DFT results

YNiAl5 (space group P4/mmm) by PET-OMat-S (machine-learned potential) → isotropic shear modulus μ (Hill approximation) 62.87 GPa, modulus of elasticity (Hill average) 152.2 GPa, C11 182.9 GPa, C12 26.66 GPa, C13 46.97 GPa, C33 181.8 GPa
Mn5B2Ge (space group I4/mcm) by PET-OMat-S (machine-learned potential) → isotropic shear modulus μ (Hill approximation) 114.4 GPa, modulus of elasticity (Hill average) 281.9 GPa, C11 329.4 GPa, C12 103.6 GPa, C13 116.3 GPa, C33 253.4 GPa
Sb2Se2S (space group C2/m) by r2SCAN+D3(BJ) → isotropic shear modulus μ (Hill approximation) 22.95 GPa, modulus of elasticity (Hill average) 56.92 GPa, ν (Hill average) 0.240
Fe4NiAl3 (space group Cmmm) by DFT (LDA) (remark: doubtful) → isotropic shear modulus μ (Hill approximation) 125.7 GPa, modulus of elasticity (Hill average) 317.5 GPa, largest normal-mode wavenumber at the simulation cell's Brillouin-zone center 427.4 cm^-1, ν (Hill average) 0.263, speed of sound (longitudinal, polycrystalline) 7.472 km/s, aggregate shear-wave velocity VS 4.239 km/s